Computed values

shorted metal-ferroelectric-metal structure of Pca2_1 Hf0.5Zr0.5O2(001) with O-terminated RuO2(100) as top and bottom electrodes, 8 cation planes thick, ordered alloy, rutile RuO2 strained to fit the film, abrupt single-domain model, polarization counted from cubic fluorite, with 1 O removed for each outermost cation at its top interface, polarized away from the top interface, at the interface that the polarization points toward / r2SCAN+rVV10 (remark: not checked against measurements; an electrode reconstructed; the film reconstructed here) / areal density of Hf(film)–O(electrode) contacts: 5.0 per nm² / minimum distance between Hf in the film and O in the electrode: 2.01 angstrom / mean separation of film Hf and electrode O atoms in contact across the interface: 2.08 angstrom / areal density of Hf(film)–Ru(electrode) contacts: 7.6 per nm² / minimum distance between Hf in the film and Ru in the electrode: 2.68 angstrom / mean separation of film Hf and electrode Ru atoms in contact across the interface: 3.32 angstrom